First-principles data

compound; symmetry; theory; electron–phonon coupling constant times mean square phonon energy (r2SCAN, including any spin–orbit correction) [meV²]; Allen-Dynes logarithmic average frequency ωln (r2SCAN, any SOC correction included) [meV]
Sn4As3; R-3m; Eliashberg theory (on r2SCAN's linear response, with PBEsol's spin-orbit correction); 93; 11.3
Y3MgN; Pm-3m; r2SCAN meta-GGA; 89; 10.1